Calculated properties

Task: estimate the optB88-vdW result for a slab cut parallel to the (11-20) plane of ordered Hf0.5Ti0.5Ni (around 8 Å in thickness, indices relative to the ordered structure's axes, outermost Ni exchanged for Pt).
Answer: work function 4.34 eV

Task: estimate the PBEsol result for a neutral S-site vacancy (VS) (site 2 of 2) in ordered ZnS0.5Te0.5 in R3m (32-atom simulation cell, with respect to the elemental phases).
Answer: defect formation enthalpy ΔH_f 3.59 eV

Q: What does SCAN+rVV10 give for the (11-20) face of HgGe2S2 in R-3m (slab thickness = 3.6 Å) (remark: doubtful: it includes the strain energy of another functional's geometry)?
A: The surface energy is 0.43 J m⁻².

Q: What does MACE-MPA-0 (machine-learned potential) give for HgSiO3 in R-3c?
A: The VRH shear modulus G is 77.85 GPa, the Hill-averaged Young's modulus is 208.4 GPa, the elastic constant C11 is 378.9 GPa, the elastic constant C12 is 183.7 GPa, the elastic constant C13 is 102.7 GPa and the elastic constant C33 is 403.6 GPa.

Task: estimate the HSE06 result for La4Ag2As4SO in Cm.
Answer: mean interatomic distance between oxygen and its 4 nearest neighbouring atoms 2.651 Å and mean interatomic distance between sulfur and its 4 nearest neighbouring atoms 2.742 Å

Q: What does HSE06 give for Au2Cu13 in P-1?
A: The calculated band gap is 0.00 eV.

Task: estimate the TASK result for the (11-20) surface of Ac2S2Te in P-3m1 (9.7 Å film).
Answer: electron affinity 1.08 eV

Q: What does HSE06 give for the (11-20) face of ordered Sr0.25Ca0.75Cu in P3m1 (slab thickness = 10.4 Å) (remark: doubtful)?
A: The DOS within ~0.2 eV of E_F is 0.427 states/eV per atom.

Q: What does PBEsol+D3(BJ) give for BaBi2O4 in R-3m (remark: doubtful: it includes the strain energy of another functional's geometry)?
A: The formation enthalpy is -1.74 eV/atom.

Task: estimate the PBEsol result for the (100) face of Tb2BiO2 in I4/mmm (slab thickness = 5.8 Å).
Answer: avg. NN distance r_NN 2.342 Å, film thickness t from the outermost nuclear positions 3.968 Å and minimum nearest-neighbour distance 2.117 Å

Q: What does r2SCAN give for Zn at the In position (ZnIn) in Fr2LiInCl6 in Fm-3m (1/4 substitution)?
A: The length of lattice vector a is 10.41 Å, the mean distance between the dopant and its 6 nearest neighbours is 2.494 Å and the relative variation of the volume per atom is -0.952 %.

Q: What does r2SCAN give for the (110) face of ZrRhAu in I4mm (slab thickness = 12.1 Å)?
A: The DOS within ~0.2 eV of E_F is 0.564 states/eV per atom.

Task: estimate the r2SCAN result for K2Hg2AsSb in P3m1.
Answer: formation enthalpy -0.45 eV/atom

Q: What does HSE06 give for P at the S position (PS) (next to 2 Cd, 1 Cu and 1 Ga) in CuCdGaS3 in Cm (1/18 substitution)?
A: The calculated largest spacing between adjacent energy levels near the Fermi level is 1.288 eV and the calculated E_LUMO − E_HOMO is 0.000 eV.

Q: What does MS-PBEl give for CrPt5 in Cmmm (remark: doubtful: it includes the strain energy of another functional's geometry)?
A: The formation enthalpy is -0.23 eV/atom.

Q: What does PBEsol give for the (100) surface of TlFeSe2 in C2/m (5.1 Å film) (remark: doubtful)?
A: The surface energy is 0.23 J m⁻².

Q: What does HSE06 give for Zn at the vanadium position (Zn_V) in MgVO3 in Cmcm (x_Zn = 25%)?
A: The calculated E_LUMO − E_HOMO is 2.506 eV, the M_tot per cell is 1 μB and the maximum atom-resolved spin moment is 0.775 μB.

Task: estimate the HISS result for a two-dimensional crystal of zirconium trisulfide (ZrS3) in P21/m (number of layers: 1).
Answer: electron affinity 4.59 eV

Task: estimate the TM result for Ba3In2Bi4 in C2/m.
Answer: calculated band gap 0.00 eV

Task: estimate the r2SCAN result for Zr7SnNb2C4N6 in Cm (middle pair).
Answer: DOS within ~0.4 eV of E_F 0.243 states/eV per atom

Task: estimate the HSE06 result for a neutral Cl-site vacancy (VCl) in Fr2NiCl6 in Fm-3m (cell size N_atoms = 36).
Answer: calculated largest spacing between adjacent energy levels near the Fermi level 1.837 eV, calculated E_LUMO − E_HOMO 1.837 eV, M_tot per cell 1 μB and maximum atom-resolved spin moment 0.986 μB

Q: What does rVV10 give for a two-dimensional crystal of At2Br in C2 (4-layer)?
A: The electron affinity is 5.27 eV.

Task: estimate the PBEsol result for In substituting for Zn (site 3 of 4) in Cd4Zn4S7Se in P3m1 (1 in 12) (remark: doubtful: the moment doesn't fit the electron count, so bands are partly filled on this k-mesh).
Answer: M_tot per cell 0.786 μB and maximum atom-resolved spin moment 0.168 μB

Task: estimate the SG4 result for the (100) face of ordered MgS0.8Se0.2 in I4/mmm (slab thickness = 5.6 Å).
Answer: electron affinity 3.89 eV

Task: estimate the SOGGA result for Pd substituting for Ni in Ni3Si in Pm-3m (1 in 24).
Answer: DOS within ~0.4 eV of E_F 0.640 states/eV per atom

Task: estimate the PBEsol result for V6WGe in Pm-3.
Answer: DOS within ~0.4 eV of E_F 0.925 states/eV per atom

Task: estimate the rMS-RPBEl result for a two-dimensional crystal of GeRhTe3 in R-3 (2-layer).
Answer: electron affinity 4.21 eV

Q: What does PBEsol give for Pt3Sn4 in C2/m?
A: The length of lattice vector a is 7.434 Å, the b is 4.276 Å, the c is 9.580 Å, the density ρ is 11.96 g/cm^3, the avg. NN distance r_NN is 2.704 Å and the mean interatomic distance between platinum and its 8 nearest neighbouring atoms is 2.767 Å.

Task: estimate the r2SCAN result for the (001) face of BaY3Ru in Pmma (slab thickness = 19.9 Å).
Answer: avg. NN distance r_NN 2.948 Å, film thickness t from the outermost nuclear positions 18.62 Å and minimum nearest-neighbour distance 2.657 Å

Q: What does vdW-DF3-opt2 give for Pt substituting for Ta in 1T-TaS2 in P-3m1 (1 in 9)?
A: The DOS within ~0.4 eV of E_F is 0.461 states/eV per atom.

Task: estimate the r2SCAN result for Hf8InGaAl2N4 in Imm2.
Answer: mean interatomic distance between indium and its 12 nearest neighbouring atoms 3.091 Å

Task: estimate the MACE-MPA-0 (machine-learned potential) result for TiNi2Si2 in P4/nmm.
Answer: softest optical mode frequency at q = 0 (negative if unstable) 87.04 cm^-1